Task: estimate the r²SCAN+rVV10 result for OH adsorbed on the clean RuAl(110) surface (molecular adsorption, coverage 1.00 nm⁻²).
Answer: shortest adsorbate–surface O–Ru distance 2.23 angstrom, shortest adsorbate–surface O–Al distance 1.83 angstrom and largest-magnitude change in O-H bond length on adsorption (signed) -0.011 angstrom

Q: What does rev-vdW-DF2 give for HCOO adsorbed on Ru(10-11)?
A: The shortest O-Ru distance (adsorbate O, surface Ru) is 2.08 angstrom, the r(O–C) within the adsorbate is 1.27 angstrom and the r(C–H) within the adsorbate is 1.10 angstrom.

Task: estimate the vdW-DF2 result for MeCHO adsorbed on bare RuO2(110) (coverage 0.85 per nm², intact).
Answer: shortest adsorbate–surface O–Ru distance 1.99 angstrom